First-principles data

DFT (r2SCAN) predicts that a neutral tellurium-on-sulfur antisite defect (site 1 of 3) in Cd₄Hg₂S₅Te (C222, no. 21) (simulation box of 24 atoms) has an average outward relaxation of the first-neighbor shell around the defect of 0.196 Å and a maximum host-atom displacement of 0.255 Å. DFT (r2SCAN) predicts that a neutral Ti vacancy (next to 3 Ni, 7 Si and 2 Ti) in HfTi3Ni3Si5 (Pm) (24-atom cell) has an average outward relaxation of the first-neighbor shell around the defect of -0.062 Å and a maximum host-atom displacement of 1.094 Å. DFT (r2SCAN) predicts that a neutral scandium vacancy (next to 3 P and 3 S) in Sc₆P₂S₃O (P1̄, no. 2) (simulation box of 36 atoms) has an average outward relaxation of the first-neighbor shell around the defect of -0.011 Å and a maximum host-atom displacement of 0.129 Å. DFT (r2SCAN) predicts that a neutral titanium vacancy in NaTi₂Cl₆ (P3̄1m, no. 162) (simulation box of 27 atoms) has an average outward relaxation of the first-neighbor shell around the defect of 0.131 Å and a maximum host-atom displacement of 0.194 Å. DFT (r2SCAN) gives a neutral copper-on-zinc antisite defect (next to 7 Cu and 1 Ni) in NiCu₂Zn₃ (P3̄m1, no. 164) (simulation box of 36 atoms) an average outward relaxation of the first-neighbor shell around the defect of -0.014 Å and a maximum host-atom displacement of 0.024 Å. DFT (r2SCAN) predicts that a neutral zinc vacancy (site 1 of 4) in ordered Mg₀.₃₇₅Cd₀.₁₂₅Zn₀.₅O (P3m1, no. 156) (simulation box of 48 atoms) has an average outward relaxation of the first-neighbor shell around the defect of 0.266 Å and a maximum host-atom displacement of 0.273 Å. r2SCAN+D3(BJ) gives a neutral Se vacancy (site 2 of 3) in InGaSeTe (P3m1) (36-atom cell) an average outward relaxation of the first-neighbor shell around the defect of 0.248 Å and a maximum host-atom displacement of 0.808 Å. r2SCAN+rVV10 predicts that a neutral Sn vacancy in SnGeTe3 (P-31m) (30-atom cell) has an average outward relaxation of the first-neighbor shell around the defect of -0.107 Å and a maximum host-atom displacement of 0.302 Å. hybrid DFT (HSE06) predicts that a neutral lutetium vacancy in YLuO₃ (R3c, no. 161) (simulation box of 30 atoms) has an average outward relaxation of the first-neighbor shell around the defect of 0.285 Å and a maximum host-atom displacement of 0.418 Å. DFT (r2SCAN) gives a neutral bismuth vacancy in MgPt₆Bi (P4/mmm, no. 123) (simulation box of 32 atoms) an average outward relaxation of the first-neighbor shell around the defect of -0.113 Å and a maximum host-atom displacement of 0.171 Å. DFT (r2SCAN) predicts that a neutral calcium-on-barium antisite defect (site 2 of 2) in ordered Ba₀.₇₅Ca₀.₂₅Te (Cmmm, no. 65) (simulation box of 32 atoms) has an average outward relaxation of the first-neighbor shell around the defect of -0.145 Å and a maximum host-atom displacement of 0.154 Å. DFT (r2SCAN) predicts that a neutral tin vacancy in Sc₆AlSn (P4/mmm, no. 123) (simulation box of 32 atoms) has an average outward relaxation of the first-neighbor shell around the defect of 0.027 Å and a maximum host-atom displacement of 0.047 Å. DFT (r2SCAN) predicts that a neutral nitrogen vacancy (site 1 of 8) in Y₃Sc₅N₈ (Pm, no. 6) (simulation box of 32 atoms) has an average outward relaxation of the first-neighbor shell around the defect of 0.084 Å and a maximum host-atom displacement of 0.094 Å. DFT (r2SCAN) gives a neutral silicon-on-carbon antisite defect in Ge₂SiC (R3m, no. 160) (simulation box of 28 atoms) (remark: doubtful: a label or description may not fit the structure that was computed) an average outward relaxation of the first-neighbor shell around the defect of 0.355 Å. DFT (r2SCAN) gives a neutral silicon vacancy (site 1 of 9) in Sn₂Si₉C (P3m1, no. 156) (simulation box of 36 atoms) (remark: doubtful: a label or description may not fit the structure that was computed) an average outward relaxation of the first-neighbor shell around the defect of -0.589 Å and a maximum host-atom displacement of 2.254 Å. DFT (r2SCAN) gives a neutral oxygen vacancy (site 3 of 5) in ScAgH₄Cr₂O₁₀ (P1̄, no. 2) (simulation box of 36 atoms) an average outward relaxation of the first-neighbor shell around the defect of 0.704 Å and a maximum host-atom displacement of 1.020 Å. DFT (r2SCAN) predicts that a neutral bromine-on-palladium antisite defect in Tl₂PdBr₄ (P4/mmm, no. 123) (simulation box of 28 atoms) has an average outward relaxation of the first-neighbor shell around the defect of 0.488 Å and a maximum host-atom displacement of 0.889 Å. DFT (r2SCAN) predicts that a neutral titanium-on-aluminum antisite defect in Ti₂FePt₂CuAl₂ (P4̄m2, no. 115) (simulation box of 32 atoms) has an average outward relaxation of the first-neighbor shell around the defect of -0.019 Å and a maximum host-atom displacement of 0.106 Å. DFT (r2SCAN) predicts that a neutral platinum-on-iridium antisite defect in Zr₂IrPt₃Si₄ (P4̄m2, no. 115) (simulation box of 40 atoms) has an average outward relaxation of the first-neighbor shell around the defect of 0.019 Å and a maximum host-atom displacement of 0.038 Å. DFT (r2SCAN) gives a neutral niobium-on-aluminum antisite defect in Nb₂RhAl₃ (P6₃/mmc, no. 194) (simulation box of 36 atoms) an average outward relaxation of the first-neighbor shell around the defect of 0.021 Å and a maximum host-atom displacement of 0.074 Å. DFT (r2SCAN) predicts that a neutral germanium vacancy (site 8 of 10) in ordered Sn₀.₃₁₂₅Ge₀.₆₂₅Si₀.₀₆₂₅ (P3m1, no. 156) (simulation box of 48 atoms) has an average outward relaxation of the first-neighbor shell around the defect of -0.377 Å and a maximum host-atom displacement of 0.421 Å. DFT (r2SCAN) predicts that a neutral bismuth vacancy in Ca₅Bi₃O₁₂ (P6̄2m, no. 189) (simulation box of 40 atoms) (remark: doubtful: the cell, or its vacuum, may be too small for this result) has an average outward relaxation of the first-neighbor shell around the defect of 0.391 Å and a maximum host-atom displacement of 1.018 Å. DFT (r2SCAN) predicts that a neutral zirconium vacancy (6-fold site) in Zr₅TaGe₄ (P4/m, no. 83) (simulation box of 30 atoms) has an average outward relaxation of the first-neighbor shell around the defect of -0.058 Å and a maximum host-atom displacement of 0.138 Å. rVV10 gives a neutral Mo-on-S antisite (site 6 of 7) in TiMo3S7Te (P3m1) (36-atom cell) an average outward relaxation of the first-neighbor shell around the defect of -0.098 Å and a maximum host-atom displacement of 0.120 Å.